compound  space group  method  mixing energy relative to Mn3Ga and Mn3Al in the Pm-3m structure [meV atom⁻¹]
ordered Mn3Al0.75Ga0.25  Im-3m  DFT-PBEsol  0.716